Calculated properties

Task: estimate the LAK result for Cu5Ir4Pd [P2/m, No. 10] (remark: doubtful: it includes the strain energy of another functional's geometry).
Answer: energy of mixing ΔE_mix (reference states: Ir2Pd3 and Ir2Cu3, both in space group R-3m) -36.52 meV/atom

Task: estimate the HSE06 result for S4VY [I4_1/a, No. 88].
Answer: computed energy gap 1.3 eV